## La2Si in C2/m, #12
r²SCAN results
resistivity times mean free path along worst axis: 165 ×10⁻¹⁶ Ω m²

## LaZrTiIr2 in I-4m2, #119
r²SCAN results
resistivity times mean free path along worst axis: 21.1 ×10⁻¹⁶ Ω m²

## Sc6Au5Zn in Cmmm
r²SCAN results
resistivity times mean free path along worst axis: 19.3 ×10⁻¹⁶ Ω m²

## Ba2PtAu6Bi in C2/m
r²SCAN results
resistivity times mean free path along worst axis: 43.7 ×10⁻¹⁶ Ω m²

## ScHf2Cu4Si4 in Immm, #71
r²SCAN results
resistivity times mean free path along worst axis: 31.2 ×10⁻¹⁶ Ω m²

## CaSc2Rh3 in P4/mmm
r²SCAN results
resistivity times mean free path along worst axis: 14.8 ×10⁻¹⁶ Ω m²

## Mg2RhIrO8 in Cmmm, #65
r²SCAN results
resistivity times mean free path along worst axis: 535 ×10⁻¹⁶ Ω m²
spin polarisation of current: 86 %

## ZrFe2SiP in I4mm
r²SCAN results
resistivity times mean free path along worst axis: 28.4 ×10⁻¹⁶ Ω m²

## Ba2Au6InAl in C2/m
r²SCAN results
resistivity times mean free path along worst axis: 31.3 ×10⁻¹⁶ Ω m²

## Ca3Mg11 in Immm, #71
r²SCAN results
resistivity times mean free path along worst axis: 18.0 ×10⁻¹⁶ Ω m²

## ScHf3Ni2 in Pmc21
r²SCAN results
resistivity times mean free path along worst axis: 57.5 ×10⁻¹⁶ Ω m²

## Hf4NiPd in P4/mcc, #124
r²SCAN results
resistivity times mean free path along worst axis: 45.7 ×10⁻¹⁶ Ω m²